DFT results

Crystal  Space group  Case  Method  Remark  Substitution energy E_sub [eV]
LiPd2Sn  #225  Au-on-Li substitution, 1 in every 8 substituted  AM05  doubtful: it includes the strain energy of another functional's geometry  0.90
In2GaAsSb2  #156  Se-on-Sb substitution (next to 1 Ga and 3 In), 1 in every 8 substituted  DFT (r2SCAN)  doubtful  -0.47
Al2PAs  #160  In-on-Al substitution (next to 1 As and 3 P), 1 in every 14 substituted  DFT (r2SCAN)  -  0.63
anatase-type SnO2  I41/amd  Nb substituting for Sn, 1 in 10  DFT (PBE)  doubtful  -3.36
Hf4C3N  R-3m  P substituting for C (site 2 of 2), 1 in 12  DFT (PBE)  doubtful: it includes the strain energy of another functional's geometry  1.21
Sb2TeSe  #156  S-on-Se substitution (site 1 of 3), 1 in every 12 substituted  r2SCAN+D4  -  0.03
Ta2Nb3N5  #187  Hf-on-Ta substitution, 1 in every 8 substituted  PET-MAD-S 1.6 (machine-learned potential)  -  -0.74
cubic niobium-tin  -  As-on-Sn substitution, 1 in every 8 substituted  PET-MAD-S 1.6 (machine-learned potential)  -  -0.84
Cd3SSeTe  P3m1  In substituting for Cd (site 6 of 6), 1 in 18  PET-OMat-S (machine-learned potential)  -  0.54
CdMgSSe  #25  As-on-S substitution, 1 in every 8 substituted  PET-OMat-S (machine-learned potential)  -  2.33
α-cesium chloride  #221  Se-on-Cl substitution, 1 in every 16 substituted  DFT (PBE)  -  3.23
Ga2AlAs2Sb  #156  Te-on-As substitution (next to 3 Al and 1 Ga), 1 in every 8 substituted  PET-OMat-S (machine-learned potential)  -  0.42